Computed values

Formula; Space group; Method; Lanthanum orbital moment m_orb for the [0.69 0 1] spin direction [μB]; La orbital magnetic moment (spin quantization axis along [2 0 −3]) [μB]
La2Fe5B4; C2/m; r²SCAN + spin-orbit coupling; -0.007; -0.006